Simulation summary

DFT (r2SCAN) gives an O atom (neighbours Ga at 1.88 Å (which has 4 O), Zn at 1.89 Å (3 O), Zn at 2.07 Å (5 O); 2.48 Å from the defect) with the most spin in its sphere at interstitial H (charge 0; as H on metal; nearest metals Zn at 1.7 Å, Zn at 1.8 Å, Ga at 3.1 Å, Zn at 3.4 Å and Ga at 3.6 Å) in amorphous InGaZnO4 with a low mass density of 5.53 g cm⁻³ (remark: a learned potential made the glass; the structure isn't a minimum in HSE06; this form is never the stable one in HSE06) a s-projected atomic spin population (PAW sphere) of 0.005 electrons and a spin-up minus spin-down p occupancy of the atom's PAW sphere of 0.235 electrons.